Crystal  Space group  System  Method  Remark  Result
SnInAl<sub>2</sub>Cu<sub>2</sub>Sc<sub>2</sub>  #65  -  r2SCAN meta-GGA  -  unit-cell parameter a 8.231 angstrom; b lattice parameter 8.320 angstrom; lattice parameter c 4.152 angstrom; density ρ 5.893 g/cm^3; mean nearest-neighbour distance 2.895 angstrom; shortest Sc–neighbor distance in the first coordination shell 2.924 angstrom
AlCo<sub>3</sub>MoV<sub>3</sub>  #187  at the lattice parameters of Ti<sub>3</sub>MoCo<sub>3</sub>Al  r2SCAN meta-GGA  -  mean nearest-neighbour distance 2.525 angstrom; mean distance d<sub>avg</sub> of the 12 nearest atoms from the V site 2.700 angstrom
ZnC<sub>2</sub>N<sub>2</sub>S<sub>2</sub>  #15  -  r2SCAN meta-GGA  -  density ρ 2.422 g/cm^3; mean nearest-neighbour distance 1.433 angstrom; unit-cell parameter a 12.86 angstrom; b lattice parameter 5.352 angstrom; lattice parameter c 7.236 angstrom; conventional-cell β 91.81 °
Al<sub>4</sub>N<sub>3</sub>P  #8  -  HSE06 hybrid DFT  doubtful: it includes the strain energy of another functional's geometry  E<sub>form</sub> -1.05 eV atom⁻¹
BiTe<sub>2</sub>Cl<sub>4</sub>  #2  -  rev-vdW-DF2  -  mean atomic volume 32.1 Å³ per atom
cesium tetrathioarsenate  #217  -  r2SCAN meta-GGA  -  E<sub>form</sub> -1.04 eV atom⁻¹
Ni<sub>2</sub>RuCdC  #123  uniaxial [100] strain of +4.5%  MN15-L  -  N(E) within ~0.2 eV of E<sub>F</sub> 0.373 states/eV per atom
C<sub>10</sub>H<sub>4</sub>O<sub>2</sub>Se<sub>4</sub>  #2  -  r2SCAN+rVV10  -  hole effective mass (harmonic mean over directions) 2.248 m0
Li2PbSn  F-43m  -  DFT-LDA  without LO-TO splitting  highest-frequency Γ mode without LO–TO splitting 221 1/cm
CO2  P42/mnm  at 2 GPa  HSE06+D3  doubtful: two programs disagree under rVV10  hole effective mass (harmonic mean over directions) 2.522 m0
Nb3GeO6  P6322  +1.6% biaxial strain in the (0001) plane  r2SCAN meta-GGA  -  mean atomic volume 13.5 Å³ per atom
Zn4SSe3  Amm2  -1.5% uniaxial strain along [010], other dimensions held  r2SCAN meta-GGA  -  mean nearest-neighbour distance 2.381 angstrom; shortest S–neighbor distance in the first coordination shell 2.338 angstrom; maximum distance from S to its first-shell neighbors 2.370 angstrom
V<sub>2</sub>FeBaAgNaO<sub>8</sub>  #156  ε<sub>biax</sub> = +1% in the (0001) plane  r2SCAN meta-GGA  -  E<sub>strain</sub> 1.377 meV/atom; average in-plane stress (tensile positive) 1.965 GPa
ordered Al<sub>0.5</sub>In<sub>0.5</sub>  #51  -  HSE06 hybrid DFT  -  N(E) within ~0.4 eV of E<sub>F</sub> 0.403 states/eV per atom
In<sub>5</sub>GaP<sub>3</sub>Sb<sub>3</sub>  #25  -  GGA-PBEsol  -  E<sub>form</sub> -0.12 eV atom⁻¹
Ba8Cu3Pd3Zn2  P1  -  HSEsol  -  N(E) within ~0.4 eV of E<sub>F</sub> 0.580 states/eV per atom